Au-In-Ag compound AuInAg₂ in P4mm, No. 99 | r²SCAN+D3(BJ)-ATM (remark: doubtful) | mean Fermi velocity 11.14 10⁵ m/s
AuCd₂AlS₄ (gold cadmium aluminum sulfide) in I4̄2m, No. 121 | r2SCAN | mean electron effective mass 0.17 electron masses
Al₅PAsSb₃ in R3m, No. 160 | r2SCAN | hole mass (harmonic mean over directions) 0.244 m_e
BaHfF6 in R-3m | r²SCAN+D3(BJ)-ATM | lowest optical phonon at the zone centre (negative if imaginary) -60.64 cm⁻¹ | mean electronic relative permittivity 2.337 | long-wavelength refractive index (mean over directions) 1.529 | birefringence (extraordinary less ordinary index) 0.030
MgSc₃N (magnesium scandium nitride) in Pm3̄m, No. 221 | WC (remark: doubtful: it includes the strain energy of another functional's geometry) | formation energy -0.98 eV per atom
Li4CuNBrCl in Imm2, -0.5% biaxial strain in the (010) plane | PET-OMat-S+D3(BJ) (machine-learned potential) | energy relative to the unstrained cell 0.255 meV/atom | mean in-plane stress, positive in tension -0.539 GPa
YRu2GeAs in I4mm | PET-OMAD-S (machine-learned potential) | highest zone-centre vibration of the computed cell 301.2 cm⁻¹
CuAl₆Ge₂ (copper aluminum germanide) in P6̄2m, No. 189 | r2SCAN | density of states within about 0.2 eV of the Fermi level 0.373 states/eV per atom
SiGe in Pmma, No. 51 | PBEsol | bulk modulus 81 GPa
Ba2AlNbO6 in Fm-3m, +1.2% uniaxial strain along [111] | PET-OMat-S+D3(BJ) (machine-learned potential) | volume 13.0 Å³ per atom
LaYRu2Ge2Si4 in Amm2 | PBEsol | longitudinal speed of sound in a polycrystal 5.561 km/s | transverse speed of sound in a polycrystal 2.966 km/s | elastic Debye temperature 378.0 K
ScIn₂GaN₄ (scandium indium gallium nitride) in C2/m, No. 12, under biaxial strain of -1.5% in the (010) plane | PET-MAD-S 1.6 (machine-learned potential) | energy relative to the unstrained cell 6.689 meV/atom | mean in-plane stress, positive in tension -6.420 GPa
Y-Sc-Ni-Ga compound YScNi₄Ga₂ in P6̄m2, No. 187 | PBEsol (remark: without LO-TO splitting) | highest zone-center phonon frequency 256 cm⁻¹
NaAsS₂ in C2/c, No. 15 | PET-OMat-S (machine-learned potential) | lowest optical phonon at the zone centre (negative if imaginary) 45.26 cm⁻¹
K₂GaInO₄ (potassium gallium indium oxide) in P2/m, No. 10 | r2SCAN | mean distance from the Ga site to its 6 nearest neighbours 2.077 Å
CdLu₂SiO₆ in R3̄, No. 148 | HSE06 | volume 11.5 Å³ per atom